With DSH, we obtain for BaAg2Se2 [No. 139] a computed electronic band gap of 1.6 eV.

With HISS, we obtain for InY4Zn2Al [No. 166] a computed electronic band gap of 0.0 eV.

With r²SCAN+D3(BJ), we obtain for Cd3Hg3S4Se2 [No. 156] (remark: doubtful: the gap is so narrow that the bands may be crossed or inverted) a computed electronic band gap of 0.1 eV.

Calculations on L12 HfPt3 with HSE06 yield a computed electronic band gap of 0.0 eV.